Computed values

At the rev-vdW-DF2 level, BiCdK₃MgO₆ [C2, no. 5] (remark: doubtful: it includes the strain energy of another functional's geometry) shows a ΔEf of -1.68 eV atom⁻¹.
At the HSE level, CuLaO [P4/nmm, no. 129] shows a ΔEf of -1.87 eV atom⁻¹.